Computed values

crystal	case	method	remark	result
bare W(110) surface	C atom (bonded to 2 H and 2 C; C-C 1.51 to 1.52 Å) of intact adsorbed BuNH2, surface coverage 0.88 nm⁻²	RPBE ΔSCF on r2SCAN+rVV10 geometries	its lab check passed, but had no case like this	binding energy of the C 1s photoemission line (zero at the Fermi level, calibrated using one measured line) 284.90 eV
(001) facet of monoclinic-phase HfO2, fluorinated to 7.6 bridging F per nm²	C atom (bonded to 2 H and 2 C; one of 2 alike) of intact adsorbed Ru(EtCp)2, surface coverage 0.95 nm⁻²	PBEsol ΔSCF on r2SCAN+rVV10 geometries	its lab check passed, but had no case like this; one of several forms of this termination; the surface is metastable, as it has a lower form	C 1s binding energy (referenced to the vacuum level of the adsorbate-free surface, calibrated to one measured line) 290.29 eV
α-cristobalite SiO2(101) with 4.9 Si-H per nm²	C atom (in C2H5O2; bonded to H, 2 O and C) of reacted acetic acid (turned into C2H5O2 (with H from the slab, on Si)), coverage 0.61 per nm²	PBEsol ΔSCF on r2SCAN+rVV10 geometries	its lab check passed, but had no case like this; other products may be lower	C 1s binding energy (referenced to the vacuum level of the adsorbate-free surface, calibrated to one measured line) 293.49 eV
bare monoclinic-phase ZrO2 (-111) substrate	C atom (bonded to 2 H and 2 C) of intact adsorbed EtCOOH, surface coverage 0.75 nm⁻²	HSE06 ΔSCF on r2SCAN+rVV10 geometries	its lab check passed, but had no case like this; at best metastable, as a reacted form is lower; a bond of the surface opens	C 1s binding energy (referenced to the vacuum level of the adsorbate-free surface, calibrated to one measured line) 289.95 eV
bare AlN(10-10)	C atom (in C9H17HfN2; bonded to H, 2 C and Hf; one of 5 alike) of reacted HfCp(NMe2)3 (split into C9H17HfN2 (on Al and N) and C2H6N (on Al)), coverage 0.59 per nm²	HSE06 ΔSCF on r2SCAN+rVV10 geometries	its lab check passed, but had no case like this; other products may be lower	C 1s binding energy (referenced to the vacuum level of the adsorbate-free surface, calibrated to one measured line) 290.15 eV
Si0.5Ge0.5(100) with Si–OH and Ge–H on every dimer, alternating sides along the dimer row	C atom (in C2H5; bonded to 2 H and C, and to Si of the surface) of reacted AlEt3 (split into C4H11AlO (with OH from the slab, with no bond to the surface) and C2H5 (on Si)), surface coverage 0.82 nm⁻²	PBEsol ΔSCF on r2SCAN+rVV10 geometries	its lab check passed, but had no case like this; one random arrangement of the alloy; other products may be lower	C 1s binding energy (referenced to the vacuum level of the adsorbate-free surface, calibrated to one measured line) 288.79 eV
bare Si(111), with adatoms and rest atoms (2×2)	C atom (in CO; bonded to O, and to 2 Si of the surface) of reacted CO (inserted into a surface Si-Si bond), surface coverage 0.65 nm⁻²	PBEsol ΔSCF on r2SCAN+rVV10 geometries	the real surface's full reconstruction is left out; other products may be lower; less sure, as electrons probably drifted into a level that the hole pulls down	C 1s binding energy (referenced to the vacuum level of the adsorbate-free surface, calibrated to one measured line) 290.46 eV
β-Si3N4(0001) with 6.0 NH2 and 6.0 NH per nm²	C atom (in a molecule with no bond to the surface; bonded to 3 H and N; one of 10 alike) of intact adsorbed Ta(NMe2)5, coverage 0.67 per nm²	PBEsol ΔSCF on r2SCAN+rVV10 geometries	its lab check passed, but had no case like this	C 1s binding energy (referenced to the vacuum level of the adsorbate-free surface, calibrated to one measured line) 289.90 eV
bare anatase TiO2(101)	C atom (bonded to 3 H and C) of intact adsorbed EtSH, coverage 0.86 per nm²	r2SCAN ΔSCF on r2SCAN+rVV10 geometries	its lab check passed, but had no case like this	C 1s binding energy (referenced to the vacuum level of the adsorbate-free surface, calibrated to one measured line) 290.41 eV
clean MgO(100) slab	C atom (bonded to 3 H and Al; one of 2 alike) of intact adsorbed AlMe2(OiPr), surface coverage 0.71 nm⁻²	HSE06 ΔSCF on r2SCAN+rVV10 geometries	its lab check passed, but had no case like this	C 1s binding energy (referenced to the vacuum level of the adsorbate-free surface, calibrated to one measured line) 287.96 eV
bare Ru(0001) surface	C atom (bonded to H, 2 C and Mo; C-C 1.47 to 1.48 Å, C-Mo 2.23 Å) of intact adsorbed Mo(C6H6)2, surface coverage 0.99 nm⁻²	PBEsol ΔSCF on r2SCAN+rVV10 geometries	its lab check passed, but had no case like this; partly dissociated, with a bond stretched by over 18%; at best metastable, as a reacted form is lower	binding energy of the C 1s photoemission line (zero at the Fermi level, calibrated using one measured line) 283.84 eV
am-Al2O3 with a surface OH concentration of 7.2 per nm²	C atom (bonded to 2 H, N and C; one of 4 alike) of intact adsorbed SiH2(NEt2)2, surface coverage 0.45 nm⁻²	r2SCAN ΔSCF on r2SCAN+rVV10 geometries	its lab check passed, but had no case like this; one small patch, and a learned potential made the glass; the surface is metastable, as it has a lower form	C 1s binding energy (referenced to the vacuum level of the adsorbate-free surface, calibrated to one measured line) 291.06 eV